compound, space group, method, bulk modulus [GPa]
Hf2TaVGe2, Immm, MACE-MPA-0 (machine-learned potential), 167